At the r2SCAN+rVV10 level, LaO(NO3) in Pcca shows a nearest neighbours (N–O) of 1.20 Å and a nearest neighbours (La–O) of 2.35 Å.
According to r2SCAN, ordered Mg0.25Zn0.75S in Pm has a nearest neighbours (Zn–S) of 2.32 Å and a nearest neighbours (Mg–S) of 2.41 Å.
At the r2SCAN+rVV10 level, AsTeSe3 in P21/m shows a nearest neighbours (As–Se) of 2.50 Å and a nearest neighbours (Te–Se) of 2.66 Å.
According to r2SCAN, La3TiP5 in P63/mcm has a nearest neighbours (Ti–P) of 2.54 Å, a nearest neighbours (P–P) of 2.89 Å and a nearest neighbours (La–P) of 2.92 Å.
At the r2SCAN level, MoP2 in Cmc21 shows a nearest neighbours (P–P) of 2.16 Å and a nearest neighbours (Mo–P) of 2.48 Å.
According to r2SCAN, Ba2AgScO4 in P4/mmm has a nearest neighbours (Ag–O) of 2.01 Å, a nearest neighbours (Sc–O) of 2.06 Å and a nearest neighbours (Ba–O) of 2.77 Å.
According to r2SCAN+U, Ca2TiVO6 in P21/c has a nearest neighbours (V–O) of 1.88 Å, a nearest neighbours (Ti–O) of 1.93 Å and a nearest neighbours (Ca–O) of 2.34 Å.
According to r2SCAN, TlInS2 in R-3m has a nearest neighbours (In–S) of 2.66 Å and a nearest neighbours (Tl–S) of 3.21 Å.